First-principles data

Task: estimate the DD-PBE0 on HSE06 geometries result for a Sb_Sn-V_Sn pair in rutile SnO2 [P42/mnm, no. 136] (charge -2, spin 1/2, about C1 symmetry, nucleus: Sn with 6 O at 2.02 to 2.08 Å, 2.06 Å from the atom with the most spin) (remark: not fully relaxed).
Answer: net spin within the atom's Voronoi cell -0.007 electrons